Calculated properties

(100)-oriented intermetallic BaPd5Ga2 surface (space group Immm), 9.9 Å thick
functional: DFT-PBEsol
E_vac − EF: 3.66 eV

KBaSb (potassium barium antimonide) (space group P63/mmc), (11-20) facet, 11.9 Å thick
functional: DFT (LDA)
remark: doubtful: it includes the strain energy of another functional's geometry
surface energy σ: 0.50 J m-2

MnPt3 (space group P63/mmc), (0001) surface, 4.5 Å film
functional: DFT-PBEsol
E_vac − EF: 5.31 eV

CdSn2O2Br2, nitrogen-on-oxygen substitution (N_{O}) in a sheet, x_N = 10%
functional: DFT-r2SCAN
net magnetic moment of the simulation cell (spin only): 1 μB
largest single-site spin moment (m_max): 0.309 μB

(100)-oriented intermetallic Ir2Co surface (space group C2/m), 9.3 Å thick
functional: DFT-HSE06
remark: doubtful: it includes the strain energy of another functional's geometry
surface energy σ: 2.86 J m-2

intermetallic Nb5Al (space group C2/m)
functional: DFT-HSE06
near-Fermi-level density of states (DOS, window half-width ≈ 0.4 eV): 0.749 states/eV per atom

Sc3As2Te (space group P63/mmc)
functional: DFT-HSE06
near-Fermi-level density of states (DOS, window half-width ≈ 0.4 eV): 0.244 states/eV per atom

(10-10)-oriented intermetallic RhNi3 surface (space group P63/mmc), 8.8 Å thick
functional: TM
remark: doubtful: it includes the strain energy of another functional's geometry
surface energy σ: 2.65 J m-2